Computed values

r2SCAN ΔSCF on r2SCAN+rVV10 geometries run on clean Ru(0001), Cl atom (bonded to 3 Ru of the surface) of the adsorbed product of the step MoCl5 → MoCl4* + Cl*, coverage 0.99 × 10¹⁴ cm⁻² (remark: its lab check passed, but had no case like this; the product may have lower forms) finished: E_B(Cl 2p3/2) (E_F = 0, calibrated to one experimental line) = 198.76 eV
r2SCAN ΔSCF on r2SCAN+rVV10 geometries run on OH-terminated m-HfO₂(1̄11) (terminal OH: 2.3 nm⁻², bridging OH: 2.3 nm⁻²), Cl atom (bonded to Si; accepting an H bond from O) of intact adsorbed SiCl4, coverage 0.76 × 10¹⁴ cm⁻² (remark: its lab check passed, but had no case like this; at best metastable, as a reacted form is lower) finished: Cl 2p3/2 binding energy (referenced to the vacuum level of the adsorbate-free surface, calibrated to one measured line) = 204.21 eV